the reaction MoOI2* → MoOI* + I* on Si-terminated Mo5Si3(110) was studied in r2SCAN+rVV10//rev-vdW-DF2 (remark: this method puts whole depositions too far uphill), where its Δ_rE for separately adsorbed species equals -0.07 eV.

Within DFT (r2SCAN), As on Al's site at the As core of the 30° Shockley partial in AlAs in F-43m (Burgers vector 1/6⟨112⟩, line along ⟨110⟩, glide plane (111), core structure: glide set, with its core atoms paired along the line, one defect per 16.1 Å of line) (remark: not checked against measurements) is found to have a charge transition level ε(0/-2) at the dislocation core, relative to the bulk VBM of 1.02 eV, a charge transition level ε(+2/+1) in the bulk, relative to the VBM of 0.39 eV and a charge transition level ε(+1/0) in the bulk, relative to the VBM of 0.87 eV.

Within DFT (LDA), TiO2:Mg,Sb (rutile, 1 Mg_Ti + 2 Sb_Ti in 16 f.u.) (lowest-energy ordering among those sampled, stress-free, SG Fmm2, parent rutile axes labelled so that a ≤ b) (remark: the same calculation in PBEsol on the r2SCAN+rVV10 structure missed its lab check; the rutile cell can't hold a distortion that may lower it) is found to have an a-axis high-frequency permittivity ε_∞ of 6.50, a high-frequency dielectric constant along b of 6.50 and an optical permittivity ε_∞ along c of 7.72.

Within r2SCAN molecular dynamics, a recoiling In atom in InP in F-43m, #216 (primary knock-on atom with 4 bonds to P, given 17.2 eV of kinetic energy along [-1 -0.72 0.65], 11° from head-on with a bonded neighbor, aimed 0.5 Å wide of the P atom 2.5 Å ahead, one 144-atom simulation at 0 K) is found to have a displacement of the primary knock-on atom from its lattice site at 73.48 fs of 2.29 angstrom, a displacement of the primary knock-on atom from its lattice site at 110.25 fs of 2.87 angstrom, a displacement of the primary knock-on atom from its lattice site at 166.73 fs of 3.41 angstrom, a displacement of the primary knock-on atom from its lattice site at 251.06 fs of 3.79 angstrom, a displacement of the primary knock-on atom from its lattice site at 370.88 fs of 3.50 angstrom and a displacement of the primary knock-on atom from its lattice site at 557.96 fs of 1.48 angstrom.